Calculated properties

With DD-r²SCANH, we obtain for rhombohedral RbCs₂Cu₃P₂ (R3̄m) a theoretical band gap of 2.47 eV.